α-GaN, (Ge_Ga–V_Ga) defect complex, charge 0, spin 1, about C1 symmetry, nucleus: Ga with 4 N at 1.92 to 1.95 Å, 1.92 Å from the atom with the most spin, the higher in isotropic coupling's size of 2 such | r2SCAN on HSE06 geometries (remark: the isotropic part lacks core polarization; in a test radical the isotropic part was over 25% off the all-electron value) | ⁶⁹Ga isotropic hyperfine coupling -52.8 MHz | axial hyperfine coupling constant b of ⁶⁹Ga (with A∥ = a + 2b) 0.49 MHz